Calculated properties

trigonal K2CsBr3 (P-3m1) by r2SCAN+rVV10 => direction-averaged hole mass m_h (harmonic mean) 1.568 m0